Simulation summary

Crystal, Space group, Case, Functional, Remark, Result
CdZn4Se4S, Imm2, "antisite S on the Se sublattice, Wyckoff 4d, x = 0, y = 0.1, z = 0.28, most favourable chemical potentials for this defect", r2SCAN with HSE06 band edges, -, formation energy with the Fermi level at midgap 0.13 eV
β-gallium sesquioxide, -, defect pair of a Li dopant on a Ga site and a Ca dopant on a Ga site, HSE, the host may rearrange around Ca_Ga–Li_Ga(+1), trap level E_t − E_v (+/0) 0.79 eV; donor ionization energy (+/0) 3.39 eV
SrLaMgTaO6, Pc, Zr dopant on a La site, r2SCAN with HSE06 band edges, -, ZPL (h⁺ capture at q = 0) 4.74 eV; Franck-Condon shift d_FC for capture of a hole by a center of charge 0 1.02 eV; mean phonon energy E_ph for capture of a hole by the 0 charge state 68 meV; lower bound on the Huang–Rhys factor S for hole capture in charge state 0 15.1; classical nonradiative hole-trapping barrier (defect charge 0 before capture) 3.37 eV; vertical emission energy for radiative hole capture by the 0 state 3.71 eV
PdZrF6, R-3, "(10-11) face, top layer a half layer of Pd, then F", r²SCAN, -, specific surface energy 0.45 J m⁻²
θ-aluminum(III) oxide, C2/m, "H_{i} diffusion, q = -1", HSE, -, migration energy barrier along the [0 1 0] direction 1.29 eV
CaCr0.5V1.5O4, P2_1/c, randomly substituted solid solution, r2SCAN+U, -, alloy formation energy relative to the end members 0.9 meV atom⁻¹; alloy interaction parameter 0.017 eV per shared site; volumetric mass density 4.66 g cm⁻³; excess volume over the linear Vegard interpolation between end members 0.0 %
1T-vanadium(IV) sulfide, P-3m1, "neutral missing vanadium atom, vanadium-rich environment", r2SCAN+rVV10, -, energy of formation 4.53 eV
Ni5O4(AsO4)2, C2/m, "(110) surface, ending in O over O", r²SCAN, -, outward relaxation of surface O atoms relative to the slab center -0.21 Å